Relaxed structures from a DFT study of Tl on Si's site at the 90° Shockley partial in Si (Fd-3m)

They can include metastable forms and reference structures, such as a clean host or a free molecule. Learned potentials proposed many of the starting structures, and made any amorphous part.

The defect in the dipole's cell (Si575Tl, charge -1), relaxed in r2SCAN:
576
Lattice="18.8433 -18.9121 -0.0004 21.0148 18.9121 -0.0003 0 0 15.3992" pbc="T T T"
Si 16.455 -12.988 0.05
Si 23.083 -12.991 0.045
Si 18.67 -12.2 0.041
Si 25.255 -12.158 0.036
Si 11.929 -9.846 0.035
Si 14.167 -9.046 0.001
Si 9.704 -5.782 0.048
Si 30.717 5.797 0.048
Si 28.493 9.867 0.033
Si 15.17 12.163 0.033
Si 21.752 12.214 0.04
Si 17.341 13.002 0.042
Si 23.966 13.005 0.05
Si 21.005 -16.149 0.105
Si 16.551 -15.348 0.094
Si 7.473 -6.648 0.053
Si 9.693 -3.368 0.069
Si 31.807 -2.924 0.104
Si 5.064 -2.744 0.111
Si 35.354 2.758 0.109
Si 8.647 2.898 0.129
Si 30.726 3.379 0.067
Si 4.338 3.57 0.103
Si 32.947 6.666 0.053
Si 17.24 15.355 0.099
Si 23.867 15.364 0.095
Si 19.415 16.164 0.102
Si 37.938 -0.391 0.194
Si 2.479 0.406 0.196
Si 4.736 -0.389 0.263
Si 35.677 0.399 0.259
Si 31.398 -0.641 0.463
Si 9.088 0.62 0.535
Si 29.171 -0.667 1.28
Si 11.358 0.628 1.424
Si 28.67 -2.908 1.746
Si 15.742 -0.396 1.689
Si 22.388 -0.38 1.735
Si 24.643 0.398 1.697
Si 26.376 -5.915 1.841
Si 26.444 -3.574 1.801
Si 13.148 -3.47 1.823
Si 19.898 -3.541 1.822
Si 15.449 -2.74 1.817
Si 22.132 -2.734 1.813
Si 18.003 0.394 1.751
Si 18.289 2.743 1.813
Si 24.994 2.745 1.832
Si 11.777 2.909 1.784
Si 20.526 3.549 1.826
Si 27.293 3.521 1.836
Si 13.992 3.593 1.801
Si 14.056 5.93 1.842
Si 15.294 -9.836 1.93
Si 21.948 -9.843 1.917
Si 28.521 -9.798 1.864
Si 17.525 -9.054 1.917
Si 24.145 -9.035 1.906
Si 30.739 -6.793 1.86
Si 17.559 -6.691 1.874
Si 24.169 -6.691 1.865
Si 19.791 -5.901 1.865
Si 13.085 -5.849 1.879
Si 20.635 5.909 1.866
Si 27.332 5.892 1.863
Si 16.262 6.7 1.864
Si 22.868 6.702 1.877
Si 9.687 6.798 1.859
Si 16.283 9.044 1.906
Si 22.899 9.066 1.918
Si 11.906 9.804 1.865
Si 18.478 9.854 1.917
Si 25.129 9.856 1.93
Si 17.692 -16.14 2.026
Si 19.889 -15.348 2.021
Si 13.09 -13.013 1.984
Si 19.785 -12.992 1.972
Si 15.316 -12.208 1.968
Si 21.983 -12.197 1.963
Si 10.815 -9.015 1.96
Si 10.827 -6.613 1.961
Si 32.919 -5.99 1.965
Si 6.316 -5.881 1.984
Si 32.863 -3.661 2.036
Si 6.242 -3.509 2.023
Si 34.985 -2.754 2.034
Si 8.463 -2.645 2.031
Si 31.947 2.659 2.029
Si 5.437 2.771 2.039
Si 34.17 3.522 2.018
Si 7.566 3.662 2.041
Si 7.508 5.993 1.968
Si 29.598 6.643 1.96
Si 29.611 9.044 1.958
Si 18.439 12.209 1.962
Si 25.103 12.225 1.969
Si 20.637 13.006 1.971
Si 20.53 15.362 2.02
Si 22.727 16.156 2.027
Si 1.407 -0.396 2.113
Si 39.014 0.412 2.11
Si 34.598 -0.408 2.21
Si 5.803 0.424 2.212
Si 8.083 -0.309 2.393
Si 32.304 0.309 2.377
Si 12.373 -0.303 3.418
Tl 28.042 0.356 3.372
Si 25.603 -0.46 3.616
Si 14.667 0.405 3.589
Si 29.642 -3.736 3.727
Si 23.178 -3.562 3.742
Si 16.555 -3.535 3.749
Si 25.385 -2.78 3.721
Si 18.815 -2.749 3.746
Si 12.024 -2.644 3.74
Si 19.081 -0.398 3.683
Si 21.336 0.407 3.685
Si 15 2.747 3.717
Si 21.615 2.758 3.747
Si 17.223 3.537 3.742
Si 10.773 3.757 3.734
Si 18.634 -9.846 3.848
Si 25.227 -9.823 3.836
Si 20.847 -9.057 3.837
Si 27.423 -9.046 3.79
Si 14.203 -6.655 3.809
Si 20.874 -6.703 3.795
Si 27.427 -6.726 3.771
Si 29.645 -6.042 3.77
Si 16.457 -5.896 3.795
Si 23.083 -5.908 3.785
Si 28.455 2.853 3.776
Si 23.877 3.549 3.751
Si 17.328 5.894 3.784
Si 23.976 5.913 3.796
Si 10.781 6.062 3.772
Si 13.001 6.736 3.771
Si 19.542 6.699 3.795
Si 26.23 6.687 3.81
Si 13.004 9.055 3.791
Si 19.573 9.058 3.836
Si 15.201 9.831 3.836
Si 21.787 9.853 3.848
Si 16.55 -15.348 3.943
Si 16.453 -12.989 3.9
Si 23.082 -12.99 3.895
Si 18.667 -12.204 3.891
Si 25.255 -12.156 3.886
Si 11.942 -9.823 3.885
Si 14.178 -9.032 3.851
Si 7.474 -6.65 3.903
Si 9.705 -5.782 3.899
Si 9.694 -3.367 3.919
Si 30.764 3.462 3.923
Si 30.749 5.85 3.899
Si 32.969 6.702 3.903
Si 26.254 9.065 3.851
Si 28.494 9.864 3.884
Si 15.169 12.164 3.886
Si 21.752 12.214 3.89
Si 17.34 13.004 3.893
Si 23.966 13.004 3.9
Si 17.238 15.358 3.95
Si 23.867 15.363 3.944
Si 21.005 -16.149 3.954
Si 31.774 -2.89 3.97
Si 5.064 -2.744 3.961
Si 37.943 -0.39 4.04
Si 2.478 0.406 4.045
Si 35.354 2.761 3.956
Si 8.647 2.898 3.978
Si 4.338 3.57 3.953
Si 19.415 16.164 3.953
Si 4.735 -0.389 4.113
Si 35.687 0.405 4.1
Si 31.327 -0.622 4.398
Si 9.089 0.62 4.384
Si 11.358 0.628 5.273
Si 29.144 -0.696 5.425
Si 15.742 -0.396 5.539
Si 22.386 -0.383 5.623
Si 18.003 0.394 5.602
Si 24.634 0.4 5.559
Si 11.777 2.909 5.633
Si 28.521 -9.798 5.713
Si 30.736 -6.789 5.708
Si 17.559 -6.69 5.726
Si 24.163 -6.697 5.715
Si 19.791 -5.901 5.717
Si 26.369 -5.926 5.694
Si 13.086 -5.849 5.73
Si 26.433 -3.59 5.652
Si 13.148 -3.47 5.674
Si 19.899 -3.542 5.677
Si 28.66 -2.938 5.663
Si 15.449 -2.74 5.667
Si 22.133 -2.737 5.666
Si 18.289 2.742 5.663
Si 24.986 2.75 5.664
Si 20.526 3.549 5.675
Si 27.28 3.541 5.691
Si 13.992 3.593 5.65
Si 14.056 5.93 5.69
Si 20.635 5.909 5.715
Si 16.262 6.7 5.713
Si 22.868 6.703 5.726
Si 9.687 6.798 5.708
Si 11.906 9.807 5.712
Si 13.095 -13.007 5.833
Si 19.784 -12.993 5.822
Si 15.321 -12.204 5.821
Si 21.982 -12.199 5.814
Si 15.296 -9.833 5.781
Si 21.945 -9.846 5.768
Si 17.527 -9.052 5.769
Si 10.816 -9.014 5.812
Si 24.141 -9.04 5.757
Si 10.828 -6.612 5.813
Si 32.915 -5.981 5.814
Si 6.317 -5.881 5.834
Si 27.33 5.905 5.754
Si 7.508 5.993 5.817
Si 29.599 6.647 5.814
Si 16.284 9.043 5.755
Si 29.611 9.047 5.813
Si 22.899 9.066 5.768
Si 18.479 9.854 5.765
Si 25.129 9.856 5.781
Si 18.44 12.209 5.81
Si 25.104 12.226 5.819
Si 20.637 13.006 5.82
Si 17.691 -16.14 5.876
Si 19.889 -15.348 5.871
Si 32.851 -3.649 5.883
Si 6.243 -3.509 5.872
Si 34.98 -2.75 5.883
Si 8.464 -2.645 5.88
Si 31.965 2.677 5.876
Si 5.437 2.771 5.888
Si 34.184 3.531 5.872
Si 7.566 3.662 5.89
Si 20.531 15.362 5.869
Si 22.728 16.156 5.877
Si 1.407 -0.396 5.964
Si 39.013 0.412 5.961
Si 34.632 -0.397 6.055
Si 5.804 0.424 6.061
Si 8.083 -0.309 6.242
Si 32.355 0.333 6.224
Si 12.372 -0.304 7.268
Si 28.058 0.309 7.285
Si 25.755 -0.393 7.439
Si 14.666 0.404 7.439
Si 19.067 -0.399 7.54
Si 21.314 0.409 7.546
Si 27.421 -9.055 7.642
Si 20.886 -6.689 7.646
Si 27.423 -6.738 7.623
Si 29.649 -6.088 7.639
Si 16.452 -5.901 7.646
Si 23.1 -5.885 7.635
Si 29.649 -3.794 7.601
Si 16.55 -3.539 7.6
Si 23.205 -3.528 7.594
Si 18.81 -2.752 7.598
Si 25.427 -2.739 7.568
Si 12.023 -2.644 7.59
Si 15 2.745 7.566
Si 28.4 2.66 7.586
Si 21.612 2.76 7.597
Si 17.223 3.536 7.591
Si 23.879 3.548 7.595
Si 10.773 3.757 7.584
Si 17.328 5.892 7.632
Si 23.973 5.915 7.647
Si 10.781 6.061 7.621
Si 13.001 6.736 7.619
Si 19.542 6.698 7.644
Si 13.004 9.056 7.638
Si 23.082 -12.992 7.745
Si 18.672 -12.2 7.742
Si 25.254 -12.16 7.737
Si 11.93 -9.844 7.735
Si 18.639 -9.84 7.699
Si 25.224 -9.828 7.687
Si 14.169 -9.045 7.701
Si 20.854 -9.047 7.688
Si 14.197 -6.665 7.659
Si 9.704 -5.781 7.75
Si 30.719 5.803 7.748
Si 26.22 6.708 7.674
Si 19.573 9.057 7.685
Si 26.249 9.08 7.711
Si 15.2 9.832 7.683
Si 21.787 9.853 7.697
Si 28.493 9.869 7.737
Si 15.169 12.166 7.731
Si 21.753 12.214 7.739
Si 17.341 13.003 7.74
Si 23.967 13.005 7.749
Si 21.005 -16.149 7.804
Si 16.556 -15.346 7.796
Si 16.457 -12.986 7.751
Si 7.473 -6.647 7.755
Si 9.694 -3.367 7.769
Si 31.762 -2.889 7.815
Si 5.065 -2.744 7.81
Si 35.361 2.762 7.809
Si 8.646 2.898 7.828
Si 30.73 3.386 7.766
Si 4.338 3.569 7.803
Si 32.949 6.669 7.753
Si 17.239 15.357 7.794
Si 23.868 15.364 7.793
Si 19.416 16.164 7.801
Si 37.949 -0.39 7.896
Si 2.48 0.406 7.894
Si 4.737 -0.389 7.962
Si 35.695 0.406 7.959
Si 31.321 -0.605 8.196
Si 9.087 0.62 8.233
Si 29.058 -0.61 9.137
Si 11.355 0.627 9.122
Si 15.736 -0.397 9.392
Si 24.678 0.403 9.391
Si 26.373 -5.923 9.543
Si 26.435 -3.583 9.502
Si 13.146 -3.473 9.524
Si 19.901 -3.54 9.526
Si 28.653 -2.902 9.484
Si 15.446 -2.742 9.518
Si 22.138 -2.734 9.515
Si 22.412 -0.384 9.453
Si 17.995 0.394 9.457
Si 18.287 2.743 9.514
Si 24.976 2.75 9.518
Si 11.776 2.908 9.482
Si 27.279 3.483 9.523
Si 13.992 3.59 9.499
Si 20.525 3.55 9.526
Si 14.057 5.927 9.537
Si 15.294 -9.837 9.631
Si 21.948 -9.842 9.618
Si 28.522 -9.802 9.564
Si 17.526 -9.053 9.618
Si 24.144 -9.036 9.607
Si 30.746 -6.81 9.568
Si 17.56 -6.69 9.575
Si 24.167 -6.692 9.565
Si 13.083 -5.853 9.58
Si 19.793 -5.899 9.566
Si 20.632 5.91 9.566
Si 27.337 5.868 9.581
Si 16.262 6.698 9.561
Si 22.865 6.702 9.577
Si 9.687 6.794 9.559
Si 16.285 9.041 9.6
Si 22.897 9.067 9.619
Si 11.911 9.79 9.569
Si 18.479 9.853 9.614
Si 25.125 9.864 9.637
Si 17.696 -16.139 9.727
Si 19.892 -15.346 9.722
Si 13.09 -13.016 9.683
Si 19.787 -12.991 9.673
Si 15.317 -12.208 9.669
Si 21.984 -12.196 9.664
Si 10.813 -9.022 9.661
Si 10.825 -6.617 9.662
Si 32.918 -5.984 9.661
Si 6.315 -5.879 9.685
Si 32.854 -3.65 9.725
Si 6.242 -3.508 9.723
Si 34.985 -2.759 9.73
Si 8.463 -2.645 9.731
Si 31.957 2.655 9.725
Si 5.437 2.77 9.739
Si 34.178 3.523 9.719
Si 7.566 3.661 9.741
Si 7.508 5.991 9.668
Si 29.596 6.633 9.661
Si 29.608 9.038 9.661
Si 18.442 12.208 9.657
Si 25.101 12.231 9.672
Si 20.638 13.005 9.669
Si 20.534 15.361 9.716
Si 22.729 16.158 9.725
Si 1.413 -0.395 9.814
Si 39.023 0.414 9.811
Si 34.618 -0.411 9.9
Si 5.803 0.424 9.912
Si 8.083 -0.309 10.093
Si 32.332 0.31 10.063
Si 12.366 -0.305 11.117
Si 28.041 0.31 11.112
Si 25.747 -0.393 11.298
Si 14.657 0.404 11.288
Si 29.651 -3.752 11.435
Si 16.551 -3.539 11.449
Si 23.206 -3.527 11.444
Si 18.813 -2.751 11.446
Si 25.43 -2.739 11.421
Si 12.021 -2.646 11.44
Si 19.08 -0.399 11.383
Si 21.339 0.408 11.385
Si 14.998 2.746 11.417
Si 28.395 2.654 11.444
Si 21.612 2.76 11.447
Si 17.221 3.538 11.441
Si 10.773 3.754 11.434
Si 18.639 -9.84 11.548
Si 25.228 -9.824 11.536
Si 27.425 -9.051 11.491
Si 20.854 -9.046 11.537
Si 14.197 -6.666 11.509
Si 20.887 -6.688 11.496
Si 27.428 -6.73 11.471
Si 29.648 -6.058 11.472
Si 16.452 -5.901 11.495
Si 23.102 -5.884 11.486
Si 23.875 3.547 11.452
Si 17.326 5.894 11.483
Si 23.973 5.911 11.496
Si 10.781 6.058 11.472
Si 13.004 6.724 11.47
Si 19.539 6.7 11.495
Si 26.227 6.681 11.51
Si 13.01 9.039 11.49
Si 19.571 9.059 11.535
Si 15.204 9.824 11.53
Si 21.785 9.854 11.548
Si 16.554 -15.347 11.643
Si 16.456 -12.987 11.6
Si 23.083 -12.99 11.595
Si 18.671 -12.2 11.591
Si 25.256 -12.157 11.586
Si 11.928 -9.848 11.584
Si 14.167 -9.047 11.551
Si 7.472 -6.651 11.604
Si 9.703 -5.785 11.599
Si 9.692 -3.369 11.619
Si 30.728 3.377 11.616
Si 30.716 5.795 11.598
Si 32.947 6.664 11.603
Si 26.253 9.064 11.551
Si 28.492 9.863 11.585
Si 15.175 12.157 11.574
Si 21.751 12.215 11.59
Si 17.344 12.999 11.589
Si 23.963 13.011 11.6
Si 17.247 15.352 11.641
Si 23.866 15.368 11.644
Si 19.421 16.163 11.648
Si 21.007 -16.149 11.655
Si 31.78 -2.894 11.668
Si 5.064 -2.743 11.661
Si 37.95 -0.391 11.738
Si 2.48 0.406 11.748
Si 35.358 2.759 11.656
Si 8.646 2.897 11.678
Si 4.339 3.57 11.653
Si 4.737 -0.388 11.814
Si 35.696 0.403 11.796
Si 31.334 -0.612 12.056
Si 9.087 0.619 12.084
Si 29.063 -0.613 12.949
Si 11.355 0.627 12.974
Si 15.735 -0.396 13.235
Si 28.66 -2.899 13.336
Si 22.413 -0.384 13.306
Si 17.994 0.395 13.295
Si 24.681 0.404 13.256
Si 11.776 2.908 13.333
Si 28.523 -9.801 13.412
Si 30.748 -6.809 13.398
Si 17.56 -6.69 13.425
Si 24.169 -6.69 13.415
Si 13.083 -5.853 13.429
Si 19.793 -5.899 13.416
Si 26.376 -5.921 13.392
Si 26.442 -3.582 13.354
Si 13.146 -3.473 13.373
Si 19.901 -3.54 13.375
Si 15.445 -2.742 13.366
Si 22.138 -2.734 13.365
Si 18.287 2.743 13.362
Si 24.978 2.751 13.373
Si 20.525 3.55 13.376
Si 27.279 3.485 13.383
Si 13.992 3.59 13.352
Si 14.057 5.927 13.393
Si 20.632 5.91 13.414
Si 27.336 5.868 13.431
Si 16.262 6.699 13.414
Si 22.866 6.701 13.427
Si 9.687 6.795 13.408
Si 11.911 9.791 13.407
Si 13.09 -13.016 13.533
Si 19.786 -12.991 13.522
Si 15.317 -12.208 13.519
Si 21.984 -12.196 13.513
Si 15.294 -9.837 13.48
Si 21.949 -9.842 13.467
Si 17.526 -9.053 13.468
Si 10.812 -9.023 13.51
Si 24.145 -9.035 13.456
Si 10.825 -6.618 13.511
Si 32.926 -6 13.503
Si 6.315 -5.88 13.533
Si 7.508 5.992 13.517
Si 29.595 6.631 13.511
Si 16.284 9.043 13.454
Si 29.608 9.037 13.51
Si 22.898 9.066 13.467
Si 18.478 9.854 13.466
Si 25.126 9.862 13.476
Si 18.44 12.208 13.511
Si 25.101 12.23 13.516
Si 20.637 13.006 13.521
Si 17.692 -16.14 13.577
Si 19.89 -15.347 13.571
Si 32.874 -3.673 13.567
Si 6.242 -3.509 13.572
Si 34.995 -2.763 13.575
Si 8.463 -2.646 13.581
Si 31.96 2.656 13.577
Si 5.438 2.77 13.589
Si 34.179 3.523 13.568
Si 7.567 3.661 13.591
Si 20.531 15.362 13.569
Si 22.727 16.158 13.578
Si 1.406 -0.395 13.665
Si 34.635 -0.413 13.74
Si 39.012 0.411 13.663
Si 5.804 0.424 13.763
Si 8.083 -0.309 13.944
Si 32.364 0.315 13.899
Si 28.064 0.309 14.934
Si 12.371 -0.304 14.968
Si 14.665 0.403 15.139
Si 19.066 -0.399 15.224
Si 25.76 -0.392 15.159
Si 21.313 0.409 15.223
Si 27.424 -9.05 15.339
Si 20.887 -6.688 15.345
Si 27.431 -6.731 15.321
Si 29.658 -6.078 15.308
Si 16.451 -5.901 15.344
Si 23.102 -5.884 15.335
Si 29.674 -3.78 15.269
Si 16.549 -3.539 15.297
Si 23.205 -3.527 15.294
Si 18.809 -2.751 15.294
Si 25.429 -2.736 15.269
Si 12.023 -2.645 15.29
Si 15 2.745 15.268
Si 28.399 2.652 15.301
Si 21.614 2.759 15.297
Si 17.222 3.537 15.292
Si 23.882 3.544 15.312
Si 10.774 3.757 15.284
Si 17.328 5.893 15.334
Si 23.974 5.912 15.346
Si 10.781 6.061 15.322
Si 13.001 6.735 15.321
Si 19.542 6.699 15.345
Si 13.004 9.054 15.341
Si 18.639 -9.84 15.397
Si 25.227 -9.825 15.385
Si 20.854 -9.047 15.387
Si 14.197 -6.665 15.358
Si 26.221 6.702 15.351
Si 19.572 9.058 15.386
Si 26.25 9.076 15.393
Si 15.201 9.83 15.384
Si 21.786 9.853 15.397
